## SnAu₂Sb (tin gold antimonide) in Pm
DFT (PBEsol) results
electronic DOS in a window of about ±0.2 eV centered on the Fermi energy: 0.419 states/eV per atom
⟨v_F⟩: 10.04 10⁵ m/s

## Ti₄MoWC₄ (titanium molybdenum tungsten carbide) in Pm, -0.75% biaxial strain in the (001) plane
r2SCAN+rVV10 results
electronic DOS in a window of about ±0.2 eV centered on the Fermi energy: 0.257 states/eV per atom

## intermetallic Zr₂Fe₂Al in Immm
v2-sregTM results
electronic DOS in a window of about ±0.2 eV centered on the Fermi energy: 0.704 states/eV per atom

## Ca3Ag2Si in P4/mmm, on the lattice of Ca3Ag2Ga
DFT-LDA results
electronic DOS in a window of about ±0.2 eV centered on the Fermi energy: 0.482 states/eV per atom

## CV₂ in P-3m1, +3% uniaxial strain along [0001]
r2SCAN meta-GGA results
electronic DOS in a window of about ±0.2 eV centered on the Fermi energy: 0.381 states/eV per atom
E(ε) − E(0): 12.56 meV per atom
uniaxial stress (tension positive): 12.29 GPa

## C₂N₂TaZr₃ in R-3m, -1.5% biaxial strain in the (0001) plane
r2SCAN+D3(BJ)-ATM results
electronic DOS in a window of about ±0.2 eV centered on the Fermi energy: 0.287 states/eV per atom
E(ε) − E(0): 9.282 meV per atom
average in-plane normal stress (+ tensile, − compressive): -8.416 GPa

## intermetallic Au₅Ni in P4/mmm, on the lattice of Pt5Ni
r2SCAN meta-GGA results
electronic DOS in a window of about ±0.2 eV centered on the Fermi energy: 0.405 states/eV per atom

## Sn₃C₅ (tin carbide) in P-43m
vdW-DF-cx results
electronic DOS in a window of about ±0.2 eV centered on the Fermi energy: 0.225 states/eV per atom